Simulation summary

Crystal  Functional  Minimum Mo-Mo distance [angstrom]
Σ97 (978)[11-2] symmetric tilt grain boundary in bcc Mo  DFT-r2SCAN  2.40